HISS gives the neutral Ge vacancy (V_Ge) (site 3 of 3) in Ca₂Cu₃ZnGe₄ (space group P4̄m2) (30 atoms per supercell) a density of states within about 0.4 eV of the Fermi level of 0.317 states/eV per atom.

revTPSS gives CrSb₃Se₆S₂ (space group C2/m) a density of states within about 0.4 eV of the Fermi level of 0.302 states/eV per atom, a spin polarisation near the Fermi level of -0.97 % and a largest spin moment on one atom of 2.616 μB.

GGA-PBEsol gives Cu replacing Au (Cu_Au) in Ba₂Pd₄AuGe₃ (space group P4̄m2) (1 of 4 replaced) a density of states within about 0.4 eV of the Fermi level of 0.540 states/eV per atom.

rev-vdW-DF2 gives Hf₂TaS₅Te (space group P3m1) a density of states within about 0.4 eV of the Fermi level of 0.335 states/eV per atom.

TM predicts that Ti₂MnIr₂NiAl₂ (space group P4̄m2) has a density of states within about 0.4 eV of the Fermi level of 0.456 states/eV per atom.

GGA-PBEsol gives Nb replacing Fe (Nb_Fe) in L12 Fe₃Pt (space group Pm3̄m) (1 of 24 replaced) a density of states within about 0.4 eV of the Fermi level of 1.218 states/eV per atom, a spin polarisation near the Fermi level of -24.50 %, a net spin moment of the cell of 58.8 μB and a largest spin moment on one atom of 2.593 μB.

r²SCAN predicts that TiNb₄WC₄ (space group P1̄) has a density of states within about 0.4 eV of the Fermi level of 0.390 states/eV per atom.

LDA predicts that Ta₂Nb₂HfC₅ (space group C2/m) has a density of states within about 0.4 eV of the Fermi level of 0.292 states/eV per atom.